Calculated properties

[PBEsol] Y5ScRh3Pd3 in Imm2: longitudinal sound velocity v_l (polycrystalline) = 4.526 km/s, speed of sound (shear waves, polycrystal) = 2.160 km/s, Debye characteristic temperature from elastic data = 268.7 K
[PBEsol] Nb2Sn3Pb in Fdd2, orthorhombic: longitudinal sound velocity v_l (polycrystalline) = 4.303 km/s, speed of sound (shear waves, polycrystal) = 2.333 km/s, Debye characteristic temperature from elastic data = 275.2 K
[HSE06] Li2CaY3S6 in C2/m, monoclinic: longitudinal sound velocity v_l (polycrystalline) = 5.757 km/s, speed of sound (shear waves, polycrystal) = 3.408 km/s, Debye characteristic temperature from elastic data = 408.2 K
[MACE-MPA-0 (machine-learned potential)] MgYPdAg in F-43m, cubic: longitudinal sound velocity v_l (polycrystalline) = 3.494 km/s, speed of sound (shear waves, polycrystal) = 1.220 km/s, Debye characteristic temperature from elastic data = 151.0 K